DFT results

ordered Ta0.25Nb0.75N [P-6m2, #187], neutral H interstitial defect (H(i)), periodic cell with 24 atoms by DFT (PBEsol) -> density of states within about 0.4 eV of the Fermi level 0.096 states/eV per atom
β-MnO2, substitutional vanadium impurity at the Mn site, 1 out of 8 by DFT (PBE) -> density of states within about 0.4 eV of the Fermi level 0.206 states/eV per atom, spin polarisation near the Fermi level 22.09 %, net spin moment of the cell 3.354 μB, largest spin moment on one atom 2.543 μB
WSiGe [Pmmn, #59] by DFT (r2SCAN) -> density of states within about 0.4 eV of the Fermi level 0.180 states/eV per atom
CaF2-type CoSi2 by DFT (LDA) -> density of states within about 0.4 eV of the Fermi level 0.339 states/eV per atom
TaWS4 [P-6m2, #187] by vdW-DF (remark: doubtful) -> density of states within about 0.4 eV of the Fermi level 0.336 states/eV per atom
Zr2Ge2PCl [P4mm, #99], neutral Cl antisite on the Ge site (Cl(Ge)), periodic cell with 24 atoms by DFT (PBE) -> density of states within about 0.4 eV of the Fermi level 0.367 states/eV per atom
ReTe2 [Pa-3, #205], substitutional Bi impurity at the Te site (Bi(Te)), 6.25% Bi-doped by DFT (PBEsol) -> density of states within about 0.4 eV of the Fermi level 1.009 states/eV per atom
ordered Sn0.125Ge0.75Si0.125 [P3m1, #156], substitutional Ga impurity at the Si site (Ga(Si)), 1 out of 4 by DFT (PBEsol) (remark: doubtful) -> density of states within about 0.4 eV of the Fermi level 0.105 states/eV per atom
SrIr2 [I41/amd], under -1% of biaxial strain in the (001) plane by DFT (PBEsol) -> density of states within about 0.4 eV of the Fermi level 0.963 states/eV per atom
PbRe2O6 [R-3m, #166] by DFT (PBE) -> density of states within about 0.4 eV of the Fermi level 0.410 states/eV per atom
TaNbCN [P3m1, #156] by DFT (r2SCAN) -> density of states within about 0.4 eV of the Fermi level 0.497 states/eV per atom
In2CTe [R3m, #160] by DFT (PBEsol) -> density of states within about 0.4 eV of the Fermi level 0.047 states/eV per atom
zinc-blende GaBi, neutral Bi antisite on the Ga site (Bi(Ga)), periodic cell with 32 atoms by DFT (PBE) -> density of states within about 0.4 eV of the Fermi level 0.190 states/eV per atom
CaZnMn4Se8 [F-43m, #216] by DFT (r2SCAN) (remark: not the ground state) -> density of states within about 0.4 eV of the Fermi level 0.395 states/eV per atom, spin polarisation near the Fermi level 99.80 %, largest spin moment on one atom 3.973 μB
SnPtSe4 [P-3m1, #164], substitutional In impurity at the Sn site (In(Sn)), 1 out of 4 by optB88-vdW -> density of states within about 0.4 eV of the Fermi level 0.207 states/eV per atom
Pt3PdSb8 [R-3, #148] by revTPSS -> density of states within about 0.4 eV of the Fermi level 0.254 states/eV per atom
A15 Zr3Sn [Pm-3n, #223], substitutional Ge impurity at the Sn site (Ge(Sn)), 25% Ge-doped by revTPSS -> density of states within about 0.4 eV of the Fermi level 1.228 states/eV per atom
CdO [P42/mmc, #131] by DFT (LDA) -> density of states within about 0.4 eV of the Fermi level 0.122 states/eV per atom
ZrTaC2 [P4/mmm, #123], neutral vacant Ta site (Va(Ta)), periodic cell with 32 atoms by DFT (PBE) -> density of states within about 0.4 eV of the Fermi level 0.235 states/eV per atom
SnSi4Ge5 [R3m] by GFN1-xTB (tight binding) -> density of states within about 0.4 eV of the Fermi level 0.078 states/eV per atom
CdI2-type PtSe2, substitutional Cl impurity at the Se site (Cl(Se)), 1 out of 18 by DFT (LDA) -> density of states within about 0.4 eV of the Fermi level 0.318 states/eV per atom
LaAg2 [Imma, #74], substitutional Mg impurity at the Ag site (Mg(Ag)), 1 out of 16 by DFT (PBE) -> density of states within about 0.4 eV of the Fermi level 0.759 states/eV per atom
Co3NiSi8 [Pm-3m, #221], neutral vacant Co site (Va(Co)), periodic cell with 24 atoms by DFT (PBE) -> density of states within about 0.4 eV of the Fermi level 0.263 states/eV per atom
AlB2-type TiB2 [P6/mmm] by DFT (PBE) -> density of states within about 0.4 eV of the Fermi level 0.129 states/eV per atom